DFT results

Q: What does PBEsol give for PbO2 in Pnma?
A: The D(E) averaged from about 0.4 eV below to about 0.4 eV above EF is 0.582 states/eV per atom.

Task: estimate the r2SCAN+rVV10 result for substitutional Cr on the Mn site in SnPd4Mn2Sb in R-3m (on 1 of 8 sublattice sites).
Answer: D(E) averaged from about 0.4 eV below to about 0.4 eV above EF 0.394 states/eV per atom, near-EF spin polarization -2.78 %, total spin magnetic moment of the cell 34.91 Bohr magnetons and largest atomic spin magnetic moment 4.296 Bohr magnetons

Task: estimate the PBEsol result for CuZr8 in I4/mmm (remark: without LO-TO splitting).
Answer: highest phonon wavenumber at q = 0 (without LO–TO splitting) 192 cm⁻¹

Q: What does optPBE-vdW give for Ta2Ni3 in P4/nmm (remark: doubtful: it includes the strain energy of another functional's geometry)?
A: The ΔEf is -0.30 eV atom⁻¹.